Simulation summary

With r2SCAN meta-GGA, we obtain for a (100) slab of Ca3Mg2Zn2 (≈11-Å-thick layer with the outermost Mg substituted by Al, indices in the ordered crystal's lattice basis) a density of states within about 0.2 eV of the Fermi energy of 0.692 states/eV per atom.

With PBEsol+DMFT, we obtain for RuIr2Co (space group I-4m2) a maximum long-time d-shell magnetic moment in the paramagnetic phase of 0.405 μB and a maximum instantaneous local moment of a d shell of 1.563 μB.